Simulation summary

- monoclinic Ag1 K1 O2 in C2/c: SevenNet-l3i5 (machine-learned potential) formation energy from the elements -0.7 eV atom⁻¹
- monoclinic Ca4 Hf1 S12 Zr3 in Pm: HSE formation energy from the elements -1.9 eV atom⁻¹
- Au2CuSn in Fm-3m: r²SCAN theoretical electronic band gap 0.0 eV
- Ga6Al2P5Sb3 in R3m: GGA-PBEsol cell volume per atom 23 Å^3/atom
- rhombohedral Ga1 H6 Ru1 in R-3: GGA-PBEsol cell volume per atom 7 Å^3/atom
- rhombohedral K2 Li1 Rb3 Sb2 in R-3m: r²SCAN electron effective mass m* 0.18 mₑ
- rhombohedral Ag2 Ga1 La4 Zn1 in R-3m, R-3m configuration, 100% heteroatomic pairs: r²SCAN unit-cell parameter a 5.367 Å, c-axis lattice parameter 26.33 Å, ρ 6.875 g/cm3, ⟨dNN⟩ 3.260 Å
- orthorhombic K2 O1 in Pnma: mTASK theoretical Eg^dir 6.836 eV
- Pt4Si5 in I4/mmm: optPBE-vdW DOS near EF (about ±0.2 eV) 0.495 states/eV per atom
- triclinic C7H9NO6S in P-1, pressure: 1 GPa: r2SCAN+D3(BJ) theoretical Eg^dir 3.513 eV
- monoclinic C6H3Cl2NO2 in P2_1/m, pressure: 2 GPa: r2SCAN+D3(BJ) (remark: doubtful: two programs disagree under rVV10) harmonic mean of the directional hole effective masses 3.668 mₑ
- tetragonal Be1 Cd4 S5 in I-4, +1.5% isotropic strain within the (001) plane: GGA-PBEsol harmonic mean of the directional hole effective masses 0.357 mₑ, elastic strain energy 1.839 meV/atom, average in-plane normal stress (+ tensile, − compressive) 0.947 GPa
- trigonal Al3 As2 Sb1 in P31m: GGA-PBEsol electron effective mass m* 0.12 mₑ
- LaYFe2CGe2 in Cm, -0.5% uniaxial strain along [100]: r²SCAN maximum first-shell La–neighbour separation r_max 2.726 Å, average strain perpendicular to the loading direction 0.097 %
- cubic Ge1 Ir2 Mn1 in Fm-3m: GGA-PBEsol cell volume per atom 14 Å^3/atom
- tetragonal Co1 Ta2 in I4/mcm, +2% isotropic strain within the (110) plane: GGA-PBEsol (remark: doubtful: the average over energy may be far from the value at the Fermi level itself, and can even change the other way) DOS near EF (about ±0.2 eV) 0.853 states/eV per atom